First-principles data

With SG4, we obtain for ScFrS₂ (space group No. 194) a volume per atom of 25.5 Å³ per atom. With LDA, we obtain for Rb2CaMgF6 (space group Fm-3m) a volume per atom of 14.6 Å³ per atom. With PBEsol, we obtain for MoZrHfN₃ (space group No. 186) a volume per atom of 10.9 Å³ per atom. Calculations on Al₃YO₆ (space group No. 146) (+2.25% [0001] uniaxial strain) with WC yield a volume per atom of 9.8 Å³ per atom. With r2SCAN+D3(BJ), we obtain for Te2PtS6 (space group C2/m) a volume per atom of 23.8 Å³ per atom. With r2SCAN, we obtain for AgTa₈ (space group No. 139) a volume per atom of 18.0 Å³ per atom. Calculations on Ga₂LaSi₂ (space group No. 164) with r2SCAN yield a volume per atom of 21.8 Å³ per atom. With r2SCAN, we obtain for Co₃KCs₂Se₆ (space group No. 12) (-2.4% biaxial strain parallel to (100)) a volume per atom of 22.4 Å³ per atom. With PBEsol, we obtain for TiAuAgLi₂S₄ (space group No. 23) a volume per atom of 20.1 Å³ per atom. With SevenNet-l3i5 (machine-learned potential), we obtain for Ga₃ScO₆ (space group No. 187) a volume per atom of 11.3 Å³ per atom. With r2SCAN, we obtain for α-ThSi2-type lanthanum disilicide a volume per atom of 21.9 Å³ per atom. With Stillinger-Weber (force field), we obtain for Zn₃Hg₂CdSe₆ (space group No. 25) a volume per atom of 25.3 Å³ per atom.